crystal; symmetry; case; theory; remark; E_f [eV]
Ga2AlAs3; Imm2; neutral Al-on-Ga antisite, 30-atom cell, from the pure elements; PET-OMAD-S (machine-learned potential); -; -0.24
NbWMo2S8; P1; neutral V_S defect (site 1 of 8), 24-atom cell, μi = μi(pure element); r2SCAN+rVV10; doubtful: it includes the strain energy of another functional's geometry; 3.69
GaSe; -; neutral V_Se defect in a sheet, 36-atom supercell, Se-rich conditions; revPBE+D3(BJ); doubtful: it includes the strain energy of another functional's geometry; 2.65
Zr2S3Te; P3m1; neutral S vacancy (site 1 of 3), 24-atom cell, from the pure elements; optB88-vdW; doubtful: it includes the strain energy of another functional's geometry; 4.16